DFT results

Q: What does MACE-MPA-0 (machine-learned potential) give for the MgIn(110) surface [P4/mmm, #123] (13.9 Å film)?
A: The surface energy σ is 0.5 J m-2.

Task: estimate the SevenNet-0 (machine-learned potential) result for the (001) surface of NbGe2 [I4/mmm] (12.7 Å film).
Answer: surface energy σ 0.7 J m-2